Simulation summary

compound  space group  theory  remark  mixing enthalpy with respect to C2/m LiH3O2 and C2/m LiH3S2 [meV/atom]
LiH3SO  C2/m  DFT (LDA)  doubtful: it includes the strain energy of another functional's geometry  73.10